copper aluminum selenide Cu7AlSe8 [C2] by DFT-r2SCAN → formation enthalpy -0.34 eV per atom
TaMo7 intermetallic [P4/mmm] by DFT-r2SCAN → formation enthalpy -0.07 eV per atom
ZrPdAgIn intermetallic [F-43m] by DFT-r2SCAN → formation enthalpy -0.47 eV per atom
Ti2RuRh intermetallic [P4/mmm] by DFT-r2SCAN → formation enthalpy -0.81 eV per atom